First-principles data

1. C10H10Cl2HgN6O2 (P-1): DFT (LDA) (remark: doubtful: it includes the strain energy of another functional's geometry) formation energy -0.34 eV/atom
2. Sr3MnBi2O9 (P-3m1): DFT-r2SCAN formation energy -2.10 eV/atom
3. Ag2Zn3Ga3 (R32): DFT-r2SCAN formation energy 0.04 eV/atom
4. Na2ThP2 (P-3m1): MACE-MPA-0 (machine-learned potential) formation energy -0.82 eV/atom
5. Pd5ZnBi (P4/mmm, No. 123): r2SCAN+rVV10 (remark: doubtful: it includes the strain energy of another functional's geometry) formation energy -0.29 eV/atom
6. scandium bismuthide (Pm-3m, No. 221): RPA@r2SCAN formation energy -0.48 eV/atom
7. Be3ZnTe3S (Imm2, No. 44), ordering with Cm symmetry, 42% of pairs unlike: DFT-PBEsol formation energy -0.44 eV/atom
8. Zr2WVS8 (Pmm2, No. 25): rev-vdW-DF2 formation energy -1.17 eV/atom
9. Ru3ZnSi2 (P4/mmm): PET-OMat-S (machine-learned potential) formation energy -0.45 eV/atom
10. Na2Zn2AsP (P-4m2, No. 115): DFT-HSE06 (remark: doubtful: it includes the strain energy of another functional's geometry) formation energy -0.34 eV/atom
11. Hf2TiGe (Cmcm, No. 63): AM05 (remark: doubtful: it includes the strain energy of another functional's geometry) formation energy -0.34 eV/atom
12. Mn2AlGa (P4/mmm, No. 123): DFT (LDA) (remark: doubtful: it relaxed to a cell whose proportions differ from the given one's by over 8%) formation energy -0.13 eV/atom
13. Ta3Pd (Cmmm): DFT (LDA) (remark: doubtful: it includes the strain energy of another functional's geometry) formation energy -0.16 eV/atom
14. YInOS2 (P4/nmm, No. 129): DFT-PBEsol formation energy -1.90 eV/atom
15. Cs2TiClBr5 (I4mm): DFT (LDA) (remark: doubtful: it includes the strain energy of another functional's geometry) formation energy -1.88 eV/atom
16. C12H16CdN2Se8 (C2/m, No. 12): TM (remark: doubtful: it includes the strain energy of another functional's geometry) formation energy 0.08 eV/atom